First-principles data

formula & space group & case & theory & remark & result \\
\hline
hafnium nitride & Fm-3m, No. 225 & iridium diffusing by the vacancy mechanism, replacing nitrogen, with a nitrogen-site vacancy as its partner & optB86b-vdW on r²SCAN geometries & not checked against measurements & solute–vacancy binding enthalpy at 0 K (positive when the pair is bound) 0.03 eV \\
reaction TaHCp2(NH)* → TaHCp2* + NH* on N-terminated ε-TaN(10-11) & - & - & harmonic transition-state theory on RPBE//rev-vdW-DF2 & - & log₁₀ of the forward rate constant kf (s⁻¹) at 200 °C 6.8; log₁₀ of the forward rate constant kf (s⁻¹) at 300 °C 7.9; log₁₀ of the forward rate constant kf (s⁻¹) at 400 °C 8.7 \\